Computed values

| Formula | Symmetry | Case | Functional | Remark | ρ(295 K) of a square wire, w = h = 5 nm [μΩ cm] | ρ(295 K) of a square wire, w = h = 10 nm [μΩ cm] | ρ(295 K) of a square wire, w = h = 20 nm [μΩ cm] | ρ(295 K) of a square wire, w = h = 50 nm [μΩ cm] |
|---|---|---|---|---|---|---|---|---|
| AuCu3-type YSn3 | Pm-3m | Fuchs–Sondheimer p = 0, no grain-boundary scattering, averaged over orientations | r2SCAN + SOC + a Boltzmann size-effect model | not checked against measurements; its bulk resistivity comes from a calculation that missed its lab check; the phonons aren't converged | 52.0 | 42.4 | 37.9 | 35.3 |